RuAl in No. 221, freestanding [110]-oriented nanowire, 1.83 nm in diameter,, 84-atom Al₄₂Ru₄₂ repeat unit by PBEsol on rescaled r²SCAN geometries (remark: not checked against measurements) → energy per atom relative to the bulk crystal at 0 K 0.516 eV per atom, excess energy per unit nominal surface area at 0 K 2.87 J/m2